Calculated properties

Crystal, Space group, System, Functional, Remark, Total magnetic moment per atom [μB/atom]
GdSiO, #166, -, DFT-HSE06, -, 2.33
SrIrRhO6, #162, -, DFT-HSE06, "doubtful: the run may have ended in a false, metastable or unconverged electronic or spin state", 0.11
Ca2Ti2As2OCl2, #139, -0.75% biaxial strain in the (001) plane, DFT-HSE06, -, 0.20
Fe4Ni2InGa, #115, -, DFT-r2SCAN, -, 1.35
MoNi7, #225, -, DFT-PBEsol, doubtful, 0.16
ZrVNi2Ge4, P4mm, -, BEEF-vdW, -, 0.14
MnNiSn, #63, -, vdW-DF, -, 1.16
FeCo4Ni, P6/mmm, -, DFT-r2SCAN, -, 1.81
AgCo5Al6, #65, -, WC, -, 0.17
Ir3Fe3Cu2, #65, -, DFT-PBEsol, -, 1.11
TaFePt2, #139, spins up-up-down, DFT-r2SCAN, -, 0.22
Ba2MoWO6, #225, -, DFT-HSE06, -, 0.20